Computed values

DFT-PBEsol run on Ir-substituting Ni at the [001] symmetric tilt Σ5 (310) grain boundary in CsCl-type IrAl, solute concentration at the boundary of 1 atom/0.85 nm² (remark: not checked against measurements) finished: effect of solute on work of separation, per solute atom, Rice-Wang (positive = cohesion-enhancing, negative = embrittling), ground-state solute site on either fracture surface = -0.06 eV
RPBE + harmonic transition-state theory on rescaled rev-vdW-DF2 geometries and vibrations run on outward diffusion of C at the ferromagnetic Ni(111) surface, 2.1 C atoms/nm², from its most stable site 2.15 to 4.3 Å deep to that up to 2.15 Å deep (remark: the same calculation in rev-vdW-DF2 missed its lab check) finished: log₁₀ rate constant (s⁻¹) at 200 °C = -6.1, log₁₀ rate constant (s⁻¹) at 300 °C = -2.7, log₁₀ rate constant (s⁻¹) at 400 °C = -0.4